First-principles data

According to DFT-HSE06, rhombohedral InRbC2O6 (No. 148) has a minimum optical phonon frequency ω_min at the Γ point (imaginary modes negative) of 73.88 cm-1.
According to DFT-r2SCAN, Mg2Rh3In (Cmmm) (-2.25% uniaxial strain along [100]) has a d_max from Rh to its first coordination shell of 2.742 Å and an average transverse strain of 0.675 %.